Calculated properties

Si3PH6 [I2_13, no. 199] by r2SCAN meta-GGA -> formation energy from the elements -0.01 eV/atom
Sc3CNCl2 [R3m, no. 160] by r2SCAN+rVV10 -> ρ 3.45 g/cm3, E_compound − E_competing phases 55 meV per atom, cohesion energy 5.90 eV/atom
(H3O)I·H2O [P1, no. 1] by HSE06 hybrid DFT -> theoretical E_gap 4.51 eV
Mg4NiS5 [R-3m, no. 166] by r2SCAN+rVV10 -> net magnetization 0.20 μB/atom
ZrNiB4 [Cmmm, no. 65] by derived from the RPA on formation and cohesion (on PBEsol's orbitals) -> gravimetric heat of formation (RPA, exothermic positive) 1.751 kJ/g
NiFeBr4 [P2_1, no. 4] by a study of an altermagnet's splitting in HSE06 (with r2SCAN+U+rVV10's k-mesh correction) -> mean AM spin splitting at the HSE06 level 0.008 eV
Ca3Ti2Ir2O12 [P1, no. 1] by r2SCAN+rVV10 -> net magnetization 0.21 μB/atom
ZrGeO4 (zirconium orthogermanate) [I4_1/amd, no. 141] by r2SCAN meta-GGA -> formation energy from the elements -2.78 eV/atom
BaNdFe2O5 [P4/mmm, no. 123] by a test of r2SCAN+U's magnetic order (no splitting calculated) -> mean AM spin splitting at the HSE06 level 0.000 eV
RbNaIn2Te4 [P4/nbm] by r2SCAN+rVV10 -> ρ 5.26 g/cm3, E_compound − E_competing phases 13 meV per atom, cohesion energy 2.96 eV/atom
Hg2TeBr6 [P1, no. 1] by DD-RSH-CAM with spin-orbit coupling -> theoretical minimum direct energy gap less the fundamental gap with the dielectric-dependent range-separated hybrid DD-RSH-CAM 0.09 eV
skutterudite IrP3 [Im-3] by r2SCAN meta-GGA -> atomic volume 16.3 Å³ per atom
YPaO4 [R-3m, no. 166] by DD-r2SCANH with spin-orbit coupling -> Eg^dir − Eg (DD-r2SCANH) 0.00 eV
Cs2In3Br9 [R3m, no. 160] by r2SCAN+rVV10 -> formation energy from the elements -1.31 eV/atom
β-gallium monosulfide [P6_3/mmc, no. 194] by r2SCAN+D4 -> ρ 3.92 g/cm3, E_compound − E_competing phases -91 meV per atom; vs expt.: density = 3.86 g/cm³ (298 K)
BaFeGe2O6 [I4/mmm, no. 139] by r2SCAN meta-GGA -> theoretical E_gap 1.69 eV
PaPt3 [P6_3/mmc, no. 194] by r2SCAN meta-GGA -> atomic volume 18.0 Å³ per atom
Ba3SnO [I4/mcm, no. 140] by r2SCAN meta-GGA -> ρ 5.55 g/cm3, cohesion energy 4.07 eV/atom, D(EF) 0.02 per eV per atom
Tb2NiAl6 [I4/mmm, no. 139] by r2SCAN meta-GGA -> atomic volume 19.2 Å³ per atom
Cs2Ba3I8 [C2, no. 5] by r2SCAN+rVV10 -> atomic volume 49.8 Å³ per atom
KAl2PS6 [I4cm] by r2SCAN meta-GGA -> B0 14 GPa
ScGaO3 [R-3, no. 148] by vdW-DF-cx -> theoretical E_gap 4.34 eV
TlTe (thallium monotelluride) [P6_3/mmc, no. 194] by r2SCAN+rVV10 -> ρ 7.48 g/cm3, E_compound − E_competing phases 69 meV per atom, cohesion energy 2.64 eV/atom; vs expt.: TlTe (tetragonal, I4/mcm): density = 8.42 g/cm³
Mn2Cu3Be3 [I4/mmm, no. 139] by r2SCAN meta-GGA -> highest magnetic moment on any atom 3.41 Bohr magnetons, saturation magnetic polarisation Js 0.00 T, magnitude of the spin polarisation P at the Fermi energy 0.0 %, energy gain of the FM state over the most stable alternative spin configuration -120 meV per magnetic atom
MgH2 (magnesium dihydride) [Pmmm, no. 47] by r2SCAN meta-GGA -> ρ 1.13 g/cm3, E_compound − E_competing phases 196 meV per atom, cohesion energy 2.20 eV/atom; vs expt.: MgH2 (P42/mnm): cohesive energy = 658.3 kJ/mol (298 K); MgH2 (tetragonal, P42/mnm): density = 1.45 g/cm³ (298 K)
Sn3ICl5 [Amm2] by HSE06 hybrid DFT -> theoretical Eg^dir 3.08 eV, theoretical SOC-corrected band gap 2.93 eV
MnCoGe [P6_3mc, no. 186] by r2SCAN meta-GGA -> formation energy from the elements -0.18 eV/atom
MnPdTe4 [C2/m, no. 12] by r2SCAN+rVV10 -> formation energy from the elements -0.35 eV/atom
NaSbS2 (sodium metathioantimonite) [Cc, no. 9] by r2SCAN+rVV10 -> ρ 3.54 g/cm3, E_compound − E_competing phases 18 meV per atom, cohesion energy 3.31 eV/atom; vs expt.: NaSbS2 (β, NaCl type, high-temperature modification, Fm-3m): density = 3.54 g/cm³ (directly measured, not X-ray density)
Sc7Pb3 [I4/mmm, no. 139] by r2SCAN meta-GGA -> net magnetization 0.00 μB/atom
Ra2NiN2 [I4/mmm, no. 139] by r2SCAN meta-GGA -> net magnetization 0.00 μB/atom
IrBe2 [I4/mmm, no. 139] by DFT (PBE) -> formation energy from the elements -0.53 eV/atom